First-principles data

Compound & Symmetry & Functional & Remark & Formation energy per atom [eV/atom] \\
\hline
La₂GaGe & Fm3̄m & SevenNet-l3i5 (machine-learned potential) & - & -0.66 \\
Lu₂TiO₅ & C2/c & HSE06 & - & -3.48 \\
B₅P₂AsSb₂ & R3m & PET-MAD-S 1.6 (machine-learned potential) & - & 0.03 \\
W2RuCu & Cmmm & rSCAN & - & 0.22 \\
InGa₂NAs₂ & Imm2 & PBEsol & - & -0.09 \\
RbAlO₂ & I4̄2d & SCAN & doubtful: it includes the strain energy of another functional's geometry & -2.87 \\
SnGe₂Si₂ & Cm & PET-MAD-S 1.6 (machine-learned potential) & - & 0.06 \\
MgBe₃O₄ & Cm & r2SCAN & - & -2.85 \\